Simulation summary

1. Mn3Fe2O8 in C2/m: r2SCAN+U electron density of states mass 2.4 m_e, effective density of conduction states at 300 K 9.4e+19 per cm³, distance to the next conduction band of its spin 0.14 eV, distance to the conduction bottom of the other spin 0.53 eV, hole mass 3.1 m_e, hole density of states mass 4.1 m_e
2. KAgLaCl5 in C2/c: r2SCAN+rVV10 electron density of states mass 27 m_e, effective density of conduction states at 300 K 3.6e+21 per cm³, distance to the next conduction band 0.00 eV, hole mass 12 m_e, hole density of states mass 11 m_e, effective density of valence states at 300 K 8.7e+20 per cm³
3. Li3AgZr2S6 in C2/m: r²SCAN electron density of states mass 1.5 m_e, effective density of conduction states at 300 K 4.6e+19 per cm³, distance to the next conduction band 0.34 eV, hole mass 0.86 m_e, hole density of states mass 2.0 m_e, effective density of valence states at 300 K 7.2e+19 per cm³
4. Mg3Al14O24 in Cm: r²SCAN electron density of states mass 0.40 m_e, effective density of conduction states at 300 K 6.4e+18 per cm³, distance to the next conduction band 2.16 eV, hole mass 13 m_e, hole density of states mass 11 m_e, effective density of valence states at 300 K 8.7e+20 per cm³